r²SCAN+rVV10 gives an O atom (bonded to O) of intact adsorbed O3 on dried a-SiO₂ slab with a free OH coverage of 1.4 nm⁻² and strained Si exposed at the surface (surface coverage 0.69 nm⁻²) (remark: one small patch, and a learned potential made the glass; the surface is metastable, as it has a lower form) an O–O bond length of 1.23 Å and a vertical distance above the highest heavy atom of the adsorbate-free surface of 1.2 Å.

r²SCAN+rVV10 gives a surface O atom (bonded to O and 3 La; 1.4 Å below the adsorbate-free surface's top heavy atom) beside reacted ClF3 (split into ClF (on La) and 2 × F (on La)) on adsorbate-free hexagonal La₂O₃(0001) (surface coverage 0.83 nm⁻²) (remark: other products may be lower) an O–O bond length of 1.48 Å, a distance from O to its nearest bonded La neighbour of 2.42 Å and a longest O–La bond length of 2.51 Å.